First-principles data

compound, space group, case, functional, remark, result
Pb5Pt2, #166, -, HSE06, -, volume 26.7 Å³/atom
Na4GaCl5, C2/m, "+2% biaxial strain in the (001) plane, other dimensions held", HSE06, -, mean distance to the nearest neighbour 2.856 Å; shortest distance from Cl to its first shell of neighbours 2.823 Å; longest distance from Cl to its first shell of neighbours 3.043 Å
Bi2K2Na3Rb, #156, -, r2SCAN, -, energy of formation -0.44 eV/atom
Bi6S2Te7, #12, -3% (100) biaxial strain, rev-vdW-DF2, -, volume 33.3 Å³/atom
Ag2LaSi2Sr, #51, -, SevenNet-l3i5 (machine-learned potential), doubtful: it relaxed to a cell whose proportions differ from the given one's by over 8%, lowest optical phonon at the zone centre (negative if imaginary) 30.17 cm⁻¹
Al12IrRh3, #44, +1.8% [100]/[001] shear strain, CHGNet 0.3.0 (machine-learned potential), -, energy relative to the unstrained cell 0.070 meV/atom; shear stress 0.100 GPa
GaN2NiZr4, #187, in the unit cell of Ti4NiGaN2, rSCAN, -, calculated band gap 0.00 eV
LaYMn2CSi2, Cm, -, HSE06, -, volume 16.8 Å³/atom
Ta3Cr2, I4/mmm, "+3.6% biaxial strain in the (001) plane, other dimensions held", BEEF-vdW, -, "density of states within about 0.2 eV of the Fermi level 1.304 states/eV per atom; energy relative to the unstrained cell 55.29 meV/atom; mean in-plane stress, positive in tension 14.67 GPa"
Sc4SnTe3, #221, -, PBEsol, -, volume 24.5 Å³/atom
Fe7Ni, #47, +2% (100) biaxial strain, PET-OMat-S (machine-learned potential), -, "energy relative to the unstrained cell 4.791 meV/atom; mean in-plane stress, positive in tension 3.373 GPa"
ordered Sc0.5Ga0.5N, #164, -, r2SCAN, -, onset of strong absorption (10 per μm) 2.418 eV; reflectance at 589 nm 28.35 %; refractive index at 589 nm 3.253; extinction coefficient at 589 nm 0.273; refractive index at 193 nm 2.700; extinction coefficient at 193 nm 1.844